First-principles data

According to r²SCAN, Mg$_3$Ni$_3$Rh$_8$Ga$_2$ (Pm-3m) has an average volume per atom of 13.5 Å³ per atom.
According to AFQMC on the volume (with the RPA's size correction), Fr$_2$Te (Fm-3m) has an AFQMC equilibrium volume of 60.61 Å³ per atom, a relative change in cell volume on going from DFT to auxiliary-field QMC of -0.2 % and an auxiliary-field QMC bulk modulus B of 11 GPa.
According to HSE06, sodium orthoniobate (I-43m) has a theoretical E$_g$ of 5.75 eV.
According to r²SCAN, Sr$_2$AgF$_7$ (P-1) has an average volume per atom of 16.6 Å³ per atom.
At the r²SCAN level, the (041) surface of Cs$_3$Au$_3$Bi$_2$ (Cmce) (remark: perhaps lowered by a distortion) shows a surface formation energy of 0.26 J m-2.
At the r²SCAN level, MgTiNb$_2$ (P4/nmm) shows a maximum local moment m$_{max}$ of 0.96 μB, a μ_0M_s of 0.00 T, a spin polarization ratio at the Fermi energy (absolute value) of 0.00 % and an energetic preference for ferromagnetism over the lowest-lying alternative ordering of -17 meV per magnetic atom.
At the r2SCAN+rVV10 level, LaBiRuO$_5$ (P2$_1$/c) (remark: the magnetic order is undecided) shows a magnetic moment per atom of 0.25 μB/atom.
According to r²SCAN, alpha-aluminum fluoride (R-3c) has a mass per unit volume of 3.25 g/cm^3 and an E$_{coh}$ of 5.43 eV/atom. Experiment gives it a density of 3.1 g/cm³ (trigonal) and a cohesive energy of 5.35 eV per atom (heats of formation).